Computed values

According to HSE06@PBE, a neutral Ga-on-In antisite defect (Ga_In) in In2Ga2As3P in Fmm2 (-1% biaxial strain in the (010) plane ({100} in the parent tetragonal cell), 32-atom supercell) has a calculated widest DOS gap near the Fermi level E_F of 0.806 eV and a calculated occupied-unoccupied gap of 0.806 eV.